## hydroxylated (101) face of α-cristobalite (SiO2) bearing 4.9 Q³ silanols per nm², etch step (*O)3SiF + COF2(g) → (*O)2SiF2 + *OCOF (COF2 breaking the Si-O back bond), 1.63 nm² cell
HSE06-D3(BJ)//r2SCAN+rVV10 results
remark: r2SCAN+rVV10 missed its lab check on barriers
E_act (adsorbed reactants → TS): 2.12 eV
ETS (relative to separated reactants): 1.70 eV
Ea,rev: 1.58 eV

## hydroxylated m-HfO2(-111), OH_t = 2.3 nm⁻² and OH_br = 2.3 nm⁻² (t = terminal, br = bridging), reaction O-H* + ZnEt2 → O-ZnEt* + C2H6 (first ligand exchange), 1.31 nm² cell
ωB97M-V//r2SCAN+rVV10 results
remark: r2SCAN+rVV10 missed its lab check on barriers; a higher saddle may lie on the way
barrier height referenced to the adsorbed state: 1.18 eV
TS energy vs. separated reactants: -0.42 eV
backward barrier from the adsorbed products: 1.40 eV
maximum uphill energy along the full pathway through desorption, from any state to any later one: 1.18 eV